Simulation summary

Q: What does a search for other structures (r2SCAN, from learned potentials' guesses) give for Ba1 F11 Fe1 Mn3 [R3c]?
A: The ΔE from this crystal to the lowest-energy alternative found by structure search is -5 meV/atom.

Q: What does a search for other structures (PBEsol, from learned potentials' guesses) give for As2 Co1 Ta1 [Pnma]?
A: The ΔE from this crystal to the lowest-energy alternative found by structure search is -169 meV/atom.